[MS1] monoclinic Mg2B2C in C2/m (remark: doubtful: the cell and its end members may not have kept one structure): Mg2C3–Mg2B3 mixing energy (C2/m endmembers as reference) = -105.4 meV atom⁻¹
[PBEsol+DMFT] RuO2 in P42/mnm, +3.38% shear strain between [100] and [001]: long-time d-shell moment in the paramagnet (maximum over sites) = 0.688 Bohr magnetons, largest unscreened (instantaneous) d-shell local moment = 1.672 Bohr magnetons, quasiparticle mass renormalisation = 1.718
[PET-OMat-S (machine-learned potential)] cubic PdNiIn2 in Fm-3m: longitudinal sound speed in the polycrystalline material = 3.957 km/s, transverse sound velocity v_t of the polycrystalline aggregate = 1.780 km/s, Debye characteristic temperature from elastic data = 232.8 K
[r2SCAN meta-GGA] rhombohedral SnGe in R-3m, at 1 gigapascals: density of states within about 0.2 eV of the Fermi energy = 0.134 states/eV per atom